DFT results

With DFT (PBEsol), we obtain for KZnLuH6 (P3m1) a calculated smallest direct gap of 1.382 eV. With HSE06@PBE, we obtain for Cd₃Se₂Te (Cmc2₁) (ε_biax = -1% in the (010) plane) a calculated smallest direct gap of 1.009 eV. With r2SCAN meta-GGA, we obtain for MgCdC₂S₆ (R-3) (+1% (0001) biaxial strain, out-of-plane dimension fixed) a calculated smallest direct gap of 1.636 eV. Calculations on SbInNi2O6 (R3) (+3% biaxial strain in the (0001) plane) with DFT (PBEsol) (remark: doubtful: the gap is so narrow that the bands may be crossed or inverted) yield a calculated smallest direct gap of 0.176 eV. With HSE06 hybrid DFT, we obtain for In₂PAs (P3m1) a calculated smallest direct gap of 0.886 eV. With TPSS, we obtain for 4H-ZnS a calculated smallest direct gap of 2.255 eV. When it is measured, the band gap is 3.85 eV (4H). With HSEsol, we obtain for SnHf₃O₈ (P4/mmm) a calculated smallest direct gap of 2.996 eV. Calculations on Mg₂SSe (P3m1) with r²SCAN+D3(BJ) yield a calculated smallest direct gap of 3.607 eV.